SevenNet-0 (machine-learned potential) gives BaCd$_{2}$K$_{2}$Te$_{4}$ (C2/m, #12) a minimum optical phonon frequency ω$_{min}$ at the Γ point (imaginary modes negative) of 31.44 cm⁻¹.
SevenNet-l3i5 (machine-learned potential) gives a V$_{\mathrm{Au}}$ (q = 0) center in gold (R$\bar{3}$m, #166) (relative to the pure elements, supercell of 27 atoms) (remark: doubtful: it includes the strain energy of another functional's geometry) an E$_{f}$ of 0.11 eV. In experiments on Au (fcc, Fm-3m), the vacancy formation energy is 0.97 eV (monovacancy, positron annihilation).
DFT-PBEsol predicts that InGa2AsSb2 (Imm2) has a calculated HOMO-LUMO energy gap ΔE$_{HL}$ of 0.000 eV.
DFT (r2SCAN) gives DyNiSb2 (P4/nmm) a density of states within about 0.4 eV of the Fermi energy of 1.278 states/eV per atom, a near-E$_{F}$ spin polarization of -59.38 % and a maximum atom-resolved spin moment of 4.644 μB.
hybrid DFT (HSE06) predicts that a Pt$_{\mathrm{V}}$ center in scheelite lutetium vanadate (1/4 substitution) has a calculated HOMO-LUMO energy gap ΔE$_{HL}$ of 1.348 eV, a total magnetic moment per cell of 1 μB and a maximum atom-resolved spin moment of 0.381 μB.
r2SCAN+SOC predicts that a neutral Pt vacancy (next to 1 As, 7 Cu and 4 Pt) in Pt6Cu5As (Immm) (36-atom cell, from the pure elements) (remark: doubtful: it includes the strain energy of another functional's geometry) has an E$_{f}$ of 1.31 eV.
HISS predicts that Cu$_{4}$Ni$_{4}$Pd (I4/mmm, #139) has a density of states within about 0.2 eV of the Fermi energy of 0.238 states/eV per atom, a near-E$_{F}$ spin polarization of -17.49 % and a maximum atom-resolved spin moment of 0.956 μB.
TM gives a V$_{\mathrm{Ti}}$ (q = 0) center in C$_{3}$Ta$_{5}$Ti (R3, #146) (relative to the pure elements, supercell of 36 atoms) (remark: doubtful: it includes the strain energy of another functional's geometry) an E$_{f}$ of 5.86 eV.
DFT-PBEsol predicts that the (010) surface plane of Ba$_{2}$O$_{2}$S$_{2}$Si (P2$_{1}$/m, #11) (6.1 Å thick film) has an electron affinity (EA) of 1.86 eV.
MACE-MPA-0 (machine-learned potential) gives AsB$_{3}$PSb (Cm, #8) a minimum optical phonon frequency ω$_{min}$ at the Γ point (imaginary modes negative) of 120.6 cm⁻¹.
DFT (LDA) gives Sb substituting for S (site 1 of 2) in a sheet of ZrTiSnS6 (1 in 24) (remark: doubtful) an E$_{vac}$ − E$_{F}$ of 5.91 eV.
r2SCAN+SOC predicts that the (11$\bar{2}$0) surface plane of C$_{2}$NbTa$_{2}$W (P3m1, #156) (7.7 Å thick film) has an E$_{vac}$ − E$_{F}$ of 3.69 eV.
r2SCAN+rVV10 gives a Zn$_{\mathrm{Pd}}$ center (next to 2 In and 10 Pd) in InPd$_{5}$ (R32, #155) (1/20 substitution) (remark: doubtful) a density of states within about 0.4 eV of the Fermi energy of 0.617 states/eV per atom.
mBEEF predicts that the (001) surface plane of As$_{2}$NbRh (Pnma, #62) (12.7 Å thick film) (remark: doubtful: it includes the strain energy of another functional's geometry) has a surface energy of 1.83 J m⁻².
hybrid DFT (HSE06) gives the (010) surface plane of Ga$_{2}$NiSc (Cmcm, #63) (18.9 Å thick film) (remark: doubtful: it includes the strain energy of another functional's geometry) a surface energy of 1.50 J m⁻².
DFT (r2SCAN) gives a Fe$_{\mathrm{Co}}$ center in CoTa$_{2}$ (I4/mcm, #140) (1/8 substitution) a substitution energy E$_{sub}$ of 0.70 eV.